Computed values

Q: What does r2SCAN give for a (120) slab of CuAl2PN4 (Pmn2_1, No. 31)?
A: The E_surf is 2.03 J/m^2.

Task: estimate the r2SCAN result for a (110) slab of CsScTe2 (I4/mcm, No. 140) (remark: may be polar).
Answer: E_surf 0.58 J/m^2

Task: estimate the r2SCAN result for the (112) surface of Mn2FeRh4Sb (P4/mmm).
Answer: E_surf 1.66 J/m^2

Q: What does r²SCAN+rVV10 give for a (10-14) slab of BaHfAs2 (R-3m, No. 166)?
A: The E_surf is 0.64 J/m^2.